Simulation summary

CaO6SrTi2 [No. 63] by r2SCAN -> Vzz(Sr) 1.63 ×10²¹ V/m², EFG asymmetry (Sr) 0.40, Sr NQCC (absolute value) 12.0 MHz, highest Sr NQR frequency 1.98 MHz, Vzz(Ca) -3.10 ×10²¹ V/m², EFG asymmetry (Ca) 0.56
As2CaRh [No. 63] by r2SCAN -> Vzz(Ca) 0.71 ×10²¹ V/m², EFG asymmetry (Ca) 0.70, Ca NQCC (absolute value) 0.698 MHz, highest Ca NQR frequency 0.142 MHz, Vzz(Rh) -4.01 ×10²¹ V/m², EFG asymmetry (Rh) 0.01